Simulation summary

Crystal; Space group; Theory; Remark; Longitudinal sound velocity vl (polycrystalline) [km/s]; Polycrystalline transverse sound velocity [km/s]; θD from elastic constants [K]; experiment
rock-salt tin(II) telluride; Fm3̄m, #225; DFT-PBEsol; -; 3.673; 2.169; 227.5; longitudinal speed of sound = 3.23 km/s (298 K), transverse speed of sound = 1838 m/s, Debye temperature = 170.5 K (NaCl type, 4.5e+20 carriers per cm³, from elastic constants)
monoclinic calcium tin lead telluride (Ca₄SnPbTe₆); C2/m, #12; DFT-PBEsol; -; 3.692; 2.103; 219.7; -
monoclinic GaB₃P₄; Cm, #8; DFT-PBEsol; -; 9.046; 5.643; 777.5; -
Fr2AgInCl6; Fm-3m; PET-MAD-S 1.6 (machine-learned potential); -; 3.266; 1.797; 193.8; -
orthorhombic Ba-Zn-Sn compound Ba₂Zn₃Sn; Pmm2, #25; DFT-PBEsol; -; 3.252; 1.764; 190.9; -
ScNi4Ga; Cmmm; DFT-PBEsol; -; 6.034; 3.222; 457.3; -
tetragonal Mn-Pb compound MnPb₂; I4/mcm, #140; DFT-PBEsol; not the ground state; 2.636; 1.509; 177.2; -
Y2Pt6B; Fm-3m; SevenNet-l3i5 (machine-learned potential); doubtful: the cell is unstable against strain in DFT; 3.838; 1.439; 190.2; -